Calculated properties

* Sr3Ag7Zn2 (R-3m): r2SCAN meta-GGA distance between the nearest silver and zinc atoms 2.68 angstrom, shortest Ag–Ag bond length 2.90 angstrom, distance between the nearest strontium and zinc atoms 3.36 angstrom, distance between the nearest strontium and silver atoms 3.39 angstrom
* In3VCl6 (P21/c): r2SCAN+U+rVV10 distance between the nearest vanadium and chlorine atoms 2.38 angstrom, distance between the nearest indium and chlorine atoms 2.97 angstrom
* Au4PdY (#160): r2SCAN meta-GGA shortest Au–Au bond length 2.71 angstrom, distance between the nearest palladium and gold atoms 2.71 angstrom, distance between the nearest yttrium and gold atoms 3.16 angstrom
* PdPt2Sc3 (#164): r2SCAN meta-GGA distance between the nearest scandium and platinum atoms 2.81 angstrom, distance between the nearest scandium and palladium atoms 2.85 angstrom
* CaGaRbTe3 (#63): r2SCAN+rVV10 distance between the nearest gallium and tellurium atoms 2.58 angstrom, distance between the nearest calcium and tellurium atoms 3.15 angstrom, distance between the nearest rubidium and tellurium atoms 3.68 angstrom
* Cr2Na2Se6Si (#12): r2SCAN meta-GGA distance between the nearest silicon and selenium atoms 2.45 angstrom, distance between the nearest chromium and selenium atoms 2.54 angstrom, distance between the nearest sodium and selenium atoms 2.97 angstrom
* TlGaOS (Pca21): r2SCAN+rVV10 distance between the nearest gallium and oxygen atoms 1.88 angstrom, distance between the nearest gallium and sulfur atoms 2.18 angstrom, distance between the nearest thallium and sulfur atoms 2.90 angstrom
* C2OSc4 (#166): r2SCAN meta-GGA distance between the nearest scandium and carbon atoms 2.23 angstrom, distance between the nearest scandium and oxygen atoms 2.32 angstrom
* BaMnSb2 (#139): r2SCAN+rVV10 distance between the nearest manganese and antimony atoms 2.76 angstrom, shortest Sb–Sb bond length 3.15 angstrom, distance between the nearest barium and antimony atoms 3.56 angstrom
* C18H28CoN6O12 (P-1): r2SCAN+rVV10 distance between the nearest hydrogen and oxygen atoms 0.97 angstrom, distance between the nearest nitrogen and hydrogen atoms 1.06 angstrom, distance between the nearest hydrogen and carbon atoms 1.09 angstrom, distance between the nearest carbon and oxygen atoms 1.24 angstrom, distance between the nearest nitrogen and carbon atoms 1.33 angstrom, distance between the nearest nitrogen and cobalt atoms 2.07 angstrom
* Ba2Ni7P4 (#31): r2SCAN meta-GGA distance between the nearest nickel and phosphorus atoms 2.16 angstrom, distance between the nearest barium and phosphorus atoms 3.19 angstrom
* AlNSc2Ti (#123): r2SCAN meta-GGA distance between the nearest titanium and nitrogen atoms 2.06 angstrom, distance between the nearest scandium and nitrogen atoms 2.20 angstrom, distance between the nearest scandium and aluminum atoms 3.02 angstrom
* Cm(SO4)(OH) (#14): r2SCAN meta-GGA distance between the nearest hydrogen and oxygen atoms 0.97 angstrom, distance between the nearest sulfur and oxygen atoms 1.46 angstrom, d_NN(Cm–O) 2.37 angstrom
* Ge3La5Ni (#193): r2SCAN meta-GGA distance between the nearest lanthanum and nickel atoms 2.86 angstrom, distance between the nearest lanthanum and germanium atoms 3.16 angstrom
* Na12Rb2Te7 (#174): r2SCAN+rVV10 distance between the nearest sodium and tellurium atoms 3.01 angstrom, distance between the nearest rubidium and tellurium atoms 3.83 angstrom
* Ba2HfO6V (#139): r2SCAN+U distance between the nearest vanadium and oxygen atoms 1.88 angstrom, distance between the nearest hafnium and oxygen atoms 2.08 angstrom, distance between the nearest barium and oxygen atoms 2.86 angstrom
* Co2Ga2La3 (#71): r2SCAN meta-GGA shortest Co–Co bond length 2.24 angstrom, distance between the nearest cobalt and gallium atoms 2.49 angstrom, distance between the nearest lanthanum and cobalt atoms 2.97 angstrom, distance between the nearest lanthanum and gallium atoms 3.18 angstrom
* CNSTl (#57): r2SCAN meta-GGA distance between the nearest carbon and nitrogen atoms 1.18 angstrom, distance between the nearest carbon and sulfur atoms 1.63 angstrom, distance between the nearest thallium and nitrogen atoms 3.06 angstrom
* AlPt2Sr (#62): r2SCAN meta-GGA distance between the nearest platinum and aluminum atoms 2.46 angstrom, distance between the nearest strontium and platinum atoms 3.17 angstrom
* La3N5P (#140): r2SCAN meta-GGA distance between the nearest phosphorus and nitrogen atoms 1.65 angstrom, distance between the nearest lanthanum and nitrogen atoms 2.50 angstrom
* MgPb4Se5 (#166): r2SCAN+rVV10 distance between the nearest magnesium and selenium atoms 2.83 angstrom, distance between the nearest lead and selenium atoms 3.05 angstrom
* Eu2O7SbV (#46): r2SCAN meta-GGA distance between the nearest vanadium and oxygen atoms 1.78 angstrom, distance between the nearest antimony and oxygen atoms 1.98 angstrom, distance between the nearest europium and oxygen atoms 2.24 angstrom
* CrSb2Se4 (#12): r2SCAN+rVV10 distance between the nearest chromium and selenium atoms 2.54 angstrom, distance between the nearest antimony and selenium atoms 2.63 angstrom
* Cu2NiO2 (#15): r2SCAN meta-GGA distance between the nearest copper and oxygen atoms 1.84 angstrom, distance between the nearest nickel and oxygen atoms 1.94 angstrom